Calculated properties

| crystal | symmetry | system | method | result |
|---|---|---|---|---|
| YRhH6 | R-3m | -2% uniaxial strain along [0001] | PBEsol | E_strain 1.091 meV atom⁻¹; uniaxial stress σ (positive in tension) -2.225 GPa |
| CeNi2P2 | I4/mmm | +1.6% (100) biaxial strain | PBEsol | E_strain 6.330 meV atom⁻¹; average in-plane stress (tensile positive) 4.359 GPa |
| calcium ferrite-type CaAl2O4 | Pnma | +1.5% biaxial strain in the (001) plane | PBEsol | E_strain 4.918 meV atom⁻¹; average in-plane stress (tensile positive) 5.500 GPa |
| FePtNi4 | Cmmm | +4.5% (100) biaxial strain, out-of-plane dimension fixed | SevenNet-0 (machine-learned potential) | E_strain 55.15 meV atom⁻¹; average in-plane stress (tensile positive) 15.58 GPa |
| KMgBiI6 | P312 | +1.5% (0001) biaxial strain, out-of-plane dimension fixed | PET-OMAD-S (machine-learned potential) | E_strain 2.011 meV atom⁻¹; average in-plane stress (tensile positive) 0.488 GPa |
| Sc5GeSeS4 | C2/m | +2.4% (010) biaxial strain | MACE-MPA-0 (machine-learned potential) | E_strain 11.00 meV atom⁻¹; average in-plane stress (tensile positive) 3.410 GPa |
| ordered Hf0.2Ti0.8N | I4/mmm | [110] axis strained uniaxially by +1.5% | PET-MAD-S 1.6 (machine-learned potential) | E_strain 3.384 meV atom⁻¹; uniaxial stress σ (positive in tension) 7.056 GPa |
| MoPt3Cu2 | P4/mmm | -1% biaxial strain in the (001) plane | PBEsol | E_strain 2.899 meV atom⁻¹; average in-plane stress (tensile positive) -3.292 GPa |
| ordered Ga0.4Al0.6P | R3m | [11-20] axis strained uniaxially by +2.4% | PET-MAD-S 1.6 (machine-learned potential) | E_strain 4.469 meV atom⁻¹; uniaxial stress σ (positive in tension) 2.895 GPa |
| AlNi | C2/m | -1.5% (001) biaxial strain | MACE-MPA-0 (machine-learned potential) | E_strain 5.067 meV atom⁻¹; average in-plane stress (tensile positive) -4.181 GPa |
| BaCuZn2 | Cmcm | +2% biaxial strain in the (100) plane | PET-OMat-S (machine-learned potential) | E_strain 3.246 meV atom⁻¹; average in-plane stress (tensile positive) 1.157 GPa |
| Cs2SiS3 | C2/m | [100] axis strained uniaxially by +3% | r2SCAN | E_strain 2.007 meV atom⁻¹; uniaxial stress σ (positive in tension) 0.679 GPa |
| La2YBiO4Te2 | Amm2 | [010] axis strained uniaxially by -1% | MACE-MPA-0 (machine-learned potential) | E_strain 0.827 meV atom⁻¹; uniaxial stress σ (positive in tension) -1.243 GPa |
| Ru4NiCu3Al8 | Amm2 | -0.5% biaxial strain in the (010) plane | PET-OMat-S (machine-learned potential) | E_strain 0.461 meV atom⁻¹; average in-plane stress (tensile positive) -1.127 GPa |
| Pb | Im-3m | [001] axis strained uniaxially by -0.5% | MEAM (force field) | E_strain 0.043 meV atom⁻¹; uniaxial stress σ (positive in tension) -0.100 GPa |
| HgCdSTe | R3m | +1% biaxial strain in the (0001) plane | Stillinger-Weber (force field) | E_strain 1.652 meV atom⁻¹; average in-plane stress (tensile positive) 0.916 GPa |